| crystal | case | theory | remark | dissociation energy at 0 K [eV] |
|---|---|---|---|---|
| gas-phase dissociation PH(CF3)⁺ (rearranged) → PH⁺ + CF3 | - | ωB97M-V//ωB97X-D3(BJ) | not checked against measurements | 4.67 |
| the gas-phase dissociation PbBr⁺ → Pb + Br⁺ | - | ωB97M-V//ωB97X-D3(BJ) | not checked against measurements; an atom's spin-orbit lowering may be too small | 7.13 |
| gas-phase dissociation Ru(Me-amd)⁻ → Ru + Me-amd⁻ | Me-amd: N,N'-dimethylacetamidinato | ωB97M-V//ωB97X-D3(BJ) | not checked against measurements; an atom's spin-orbit lowering may be too small | 1.74 |
| gas-phase dissociation Ru(MeCp)H⁺ → Ru(MeCp) + H⁺ | - | ωB97M-V//ωB97X-D3(BJ) | not checked against measurements | 9.71 |
| formation of the Ir(PF3)3⁻ product ion from gas-phase Ir(PF3)4⁻ by PF3 loss | - | ωB97M-V//ωB97X-D3(BJ) | not checked against measurements | 2.50 |
| reaction WOBr2⁺(g) → WOBr⁺(g) + Br(g) | - | ωB97M-V//ωB97X-D3(BJ) | not checked against measurements | 3.78 |
| SnI3⁻ formation by gas-phase elimination of atomic Br from SnBrI3⁻ | - | ωB97M-V//ωB97X-D3(BJ) | not checked against measurements | 1.62 |
| dissociation of gaseous WH2Cl⁺ into isomerized WH2⁺ and atomic Cl | - | ωB97M-V//ωB97X-D3(BJ) | not checked against measurements | 4.39 |
| C2F5CH2OH⁻(g, loosely bound complex) → CF3CF2CH2O(g) + H⁻(g) | parent molecule: 2,2,3,3,3-pentafluoro-1-propanol | ωB97M-V//ωB97X-D3(BJ) | not checked against measurements | 3.92 |
| the gas-phase dissociation AlMe(SiMe3)⁻ → Al(SiMe3)⁻ + CH3 | - | ωB97M-V//ωB97X-D3(BJ) | not checked against measurements | 2.80 |
| TaCl2⁻ formation by gas-phase elimination of atomic I from TaCl2I⁻ | - | ωB97M-V//ωB97X-D3(BJ) | not checked against measurements; a ground state's spin is unsure | 3.21 |
| Br⁺ loss from the rearranged gas-phase SiBrI3⁺ ion to give SiI3 | - | ωB97M-V//ωB97X-D3(BJ) | not checked against measurements | 6.03 |
| gas-phase dissociation SH(NEt2)⁻ (in loosely held pieces) → SH + NEt2⁻ | - | ωB97M-V//ωB97X-D3(BJ) | not checked against measurements | 2.04 |
| MoCl⁻ formation by gas-phase elimination of atomic S from MoSCl⁻ | - | ωB97M-V//ωB97X-D3(BJ) | not checked against measurements; a ground state's spin is unsure | 5.17 |
| the gas-phase dissociation SeMe(vinyl)⁺ → SeMe⁺ + C2H3 | - | ωB97M-V//ωB97X-D3(BJ) | not checked against measurements | 3.91 |
| the gas-phase dissociation Co(CO)2(NO)(N2)⁺ → Co(CO)2(N2)⁺ + NO | - | ωB97M-V//ωB97X-D3(BJ) | not checked against measurements; spin-contaminated | 0.86 |
| gas-phase dissociation InMe3(thf)⁺ → InMe3⁺ + THF | thf: tetrahydrofuran | ωB97M-V//ωB97X-D3(BJ) | not checked against measurements | 1.38 |
| the gas-phase dissociation TiCl(NMe2)2⁻ → TiCl(NMe2) + NMe2⁻ | - | ωB97M-V//ωB97X-D3(BJ) | not checked against measurements; a ground state's spin is unsure | 3.62 |
| gas-phase dissociation ZrCpH⁻ → ZrH + Cp⁻ | - | ωB97M-V//ωB97X-D3(BJ) | not checked against measurements; a ground state's spin is unsure | 3.40 |
| the gas-phase dissociation CoH2F⁻ → CoH2 + F⁻ | - | ωB97M-V//ωB97X-D3(BJ) | not checked against measurements; a structure keeps a stray imaginary mode | 3.06 |
| the gas-phase dissociation Rh(acac)(C2H4)2⁺ → Rh(C2H4)2 + acac⁺ (rearranged) | acac: acetylacetonato | ωB97M-V//ωB97X-D3(BJ) | not checked against measurements | 4.84 |
| the gas-phase dissociation SiH2F(NsBu2)⁺ → SiH2(NsBu2) + F⁺ | - | ωB97M-V//ωB97X-D3(BJ) | not checked against measurements | 16.16 |
| [Sc(SH)]⁺ → [SH]⁺ + Sc (gas phase) | - | ωB97M-V//ωB97X-D3(BJ) | not checked against measurements | 7.26 |
| gas-phase dissociation CoCp(CO)(NH3)⁺ → CoCp(NH3)⁺ + CO | - | ωB97M-V//ωB97X-D3(BJ) | not checked against measurements | 0.97 |
| loss of NH2⁺ from gaseous Ti(NH2)2⁺ to leave neutral Ti(NH2) | - | ωB97M-V//ωB97X-D3(BJ) | not checked against measurements | 8.82 |
| gas-phase dissociation GaEt2Cl⁺ → GaEt2⁺ + Cl | - | ωB97M-V//ωB97X-D3(BJ) | not checked against measurements | 1.75 |
| gas-phase dissociation TaCl5(NCMe)⁻ → TaCl5⁻ + MeCN | NCMe: acetonitrile | ωB97M-V//ωB97X-D3(BJ) | not checked against measurements | 0.37 |
| gas-phase release of a singly charged carbon cation from HNC⁺ to form NH | parent molecule: hydrogen isocyanide | ωB97M-V//ωB97X-D3(BJ) | not checked against measurements | 8.23 |
| gas-phase dissociation AlCl2(OiPr)⁻ → AlCl2⁻ + OiPr | - | ωB97M-V//ωB97X-D3(BJ) | not checked against measurements | 3.33 |
| gas-phase dissociation GeH3(NEt2)⁺ → GeH2(NEt2) + H⁺ | - | ωB97M-V//ωB97X-D3(BJ) | not checked against measurements | 9.27 |
| reaction NiF2⁺(g) → NiF⁺(g) + F(g) | - | ωB97M-V//ωB97X-D3(BJ) | not checked against measurements | 1.96 |
| gas-phase release of a singly charged oxygen cation from CrOF2⁺ to form CrF2 | - | ωB97M-V//ωB97X-D3(BJ) | not checked against measurements | 7.01 |